First-principles data

| Formula | Space group | Case | Method | Remark | Surface energy γ [J/m²] |
|---|---|---|---|---|---|
| Zr2B | R3m | (11-20) surface, 6.3 Å film | PET-OMAD-S (machine-learned potential) | doubtful: the cells may differ in a second way, such as a distortion that only some of them made, so their differences needn't come from the stated change | 2.1 |
| Sc4SbBi3 | P2/c | (010) surface, 8.3 Å film | DFT-r2SCAN | - | 0.9 |
| Pb2SnSSe2 (100) surface | Imm2, No. 44 | 6.3 Å thick film | DFT-r2SCAN | - | 0.5 |
| KNaPdS2 | Cmc21 | (010) surface, 16.5 Å film | DFT-r2SCAN | - | 0.6 |
| ScRuPtSn (100) surface | I-4m2, No. 119 | 6.4 Å thick film | DFT-HSE06 | doubtful: it includes the strain energy of another functional's geometry | 1.8 |
| Ru3Ga2Al | Cmmm | (100) surface, 8.4 Å film | r²SCAN+SOC | doubtful: it includes the strain energy of another functional's geometry | 2.1 |
| CrCoPt2 (100) surface | I4/mmm, No. 139 | 3.7 Å thick film | DFT-r2SCAN | not the ground state | 2.1 |
| NiHfAs2 (001) surface | Pnma, No. 62 | 13.0 Å thick film | DFT-PBEsol | - | 1.6 |